First-principles data

monoclinic Hf4Zr2C3O2 in C2, no. 5 was studied in SCAN+rVV10 (remark: doubtful: it includes the strain energy of another functional's geometry), where its enthalpy of mixing ΔH_mix from the C2/m end members Zr6C3O2 and Hf6C3O2 equals -0.016 meV per atom.